Calculated properties

According to r2SCAN molecular dynamics, one impact of a neutral 25 eV F atom on Cl-passivated 2×1 Si(100) surface with each dimer atom capped by a single Cl (polar angle 0°, aim 0.1 Å from highest Si, trajectory clearing Cl at 1.9 Å above the top by 0.75 Å and Si at the top by 0.10 Å, T_slab = 0 K, depth origin at the host's highest atom, positive downward) (remark: one trajectory, not a mean) has a depth of the projectile (at 22.5 fs) of -2.17 Å, a depth of the projectile (at 27.7 fs) of -1.84 Å, a depth of the projectile (at 59.8 fs) of -0.53 Å, a depth of the projectile (at 138.5 fs) of 0.38 Å, a depth of the projectile (at 276.7 fs) of -0.54 Å and a depth of the projectile (at 363.2 fs) of -1.83 Å. At the r2SCAN molecular dynamics level, one impact of a neutral 50 eV Ar atom on clean Mo(110) surface (55° off-normal incidence, aimed along a line 1.28 Å from one top-layer Mo atom and 1.59 Å from another, substrate temperature 0 K, depths relative to the highest substrate atom, negative above it) (remark: one trajectory, not a mean) shows a depth of the projectile (at 26 fs) of -1.96 Å, a depth of the projectile (at 30.4 fs) of -1.62 Å, a depth of the projectile (at 33.3 fs) of -1.48 Å, a depth of the projectile (at 44.8 fs) of -1.46 Å, a depth of the projectile (at 63.6 fs) of -2.11 Å and a depth of the projectile (at 86.5 fs) of -3.29 Å. At the r2SCAN molecular dynamics level, one impact of a neutral 25 eV C atom on HfO2(-111) (monoclinic, clean surface) (normal impact, in-plane distance from the aim point 0.80 Å for O (depth 1.2 Å) and 1.59 Å for Hf (depth 1.2 Å), sample at 0 K, depths referenced to the topmost host atom, negative outward) (remark: one trajectory, not a mean) shows a depth of the projectile (at 0.4 fs) of -2.66 Å, a depth of the projectile (at 3.6 fs) of -2.03 Å, a depth of the projectile (at 6.7 fs) of -1.40 Å, a depth of the projectile (at 9.8 fs) of -0.77 Å, a depth of the projectile (at 12.9 fs) of -0.14 Å and a depth of the projectile (at 16 fs) of 0.47 Å. At the r2SCAN molecular dynamics level, one impact of a neutral 25 eV H atom on clean TiN(100) (normal impact, 0.1 Å off the highest Ti site, straight-line path 0.10 Å from an Ti 0.2 Å beneath the top and 0.10 Å from an N 2.2 Å beneath the top, slab temperature 0 K, depth zero at the host's top atom, positive beneath and negative above it) (remark: the pseudopotentials make the closest collision's repulsion too high; one trajectory, not a mean; leaves out the loss to the electrons, which may be larger) shows a depth of the projectile (at 5.5 fs) of -1.51 Å and a depth of the projectile (at 6.4 fs) of -2.10 Å. According to r2SCAN molecular dynamics, one impact of a neutral 25 eV Xe atom on a-SiO2 with F (reconstructed) (normal incidence, aimed 0.1 Å from the highest Si atom, on a line passing 0.89 Å from an F 0.8 Å above the top and 0.10 Å from an Si 0.4 Å below the top, slab at 0 K, depths below the host's highest atom, negative above it) (remark: one trajectory, not a mean; a learned potential made the glass) has a depth of the projectile (at 101.4 fs) of -0.54 Å, a depth of the projectile (at 184 fs) of -0.10 Å, a depth of the projectile (at 267.2 fs) of -0.15 Å, a depth of the projectile (at 392.2 fs) of -1.12 Å and a depth of the projectile (at 472.9 fs) of -1.81 Å. According to r2SCAN molecular dynamics, one impact of a neutral 50 eV Ar atom on rearranged form of amorphous Si3N4 with F and NH (incident along the normal, on a line that passes 0.33 Å from H 1.0 Å below the top and 0.78 Å from N 1.8 Å below the top, slab at 0 K, depths below the host's highest atom, negative above it) (remark: the slab is thin for this impact; one trajectory, not a mean; a learned potential made the glass) has a depth of the projectile (at 24 fs) of 1.22 Å, a depth of the projectile (at 30.1 fs) of 1.80 Å, a depth of the projectile (at 44.2 fs) of 2.92 Å, a depth of the projectile (at 77.4 fs) of 3.44 Å, a depth of the projectile (at 198.6 fs) of 4.27 Å and a depth of the projectile (at 279.6 fs) of 4.47 Å. At the r2SCAN molecular dynamics level, one impact of a neutral 15 eV Ar atom on clean GaN(10-10) (perpendicular impact aimed 1.79 Å off the topmost N and 1.80 Å off Ga 0.3 Å under the top, slab held at 0 K, depths counted downward from the highest host atom, negative above it) (remark: one trajectory, not a mean) shows a depth of the projectile (at 1.3 fs) of -3.19 Å, a depth of the projectile (at 8.9 fs) of -2.54 Å, a depth of the projectile (at 16.5 fs) of -1.89 Å, a depth of the projectile (at 24.2 fs) of -1.26 Å, a depth of the projectile (at 34.2 fs) of -0.59 Å and a depth of the projectile (at 38.1 fs) of -0.41 Å. According to r2SCAN molecular dynamics, one impact of a neutral 50 eV Ar atom on free sheet of graphene (incident at 75° from the normal, on a line that passes 1.77 Å from C at the top and 1.39 Å from C at the top, slab at 0 K, depths below the host's highest atom, negative above it) (remark: one trajectory, not a mean) has a depth of the projectile (at 0.8 fs) of -3.48 Å, a depth of the projectile (at 5 fs) of -3.31 Å, a depth of the projectile (at 9.2 fs) of -3.14 Å, a depth of the projectile (at 13.4 fs) of -2.98 Å, a depth of the projectile (at 17.6 fs) of -2.81 Å and a depth of the projectile (at 21.8 fs) of -2.65 Å. According to r2SCAN molecular dynamics, one impact of a neutral 50 eV Ar atom on bare W(110) (incident at 55° from the normal, on a line that passes 1.26 Å from W at the top and 1.01 Å from W at the top, slab at 0 K, depths below the host's highest atom, negative above it) (remark: one trajectory, not a mean) has a depth of the projectile (at 0.8 fs) of -4.09 Å, a depth of the projectile (at 5 fs) of -3.72 Å, a depth of the projectile (at 9.2 fs) of -3.34 Å, a depth of the projectile (at 13.4 fs) of -2.97 Å, a depth of the projectile (at 17.6 fs) of -2.60 Å and a depth of the projectile (at 21.8 fs) of -2.23 Å.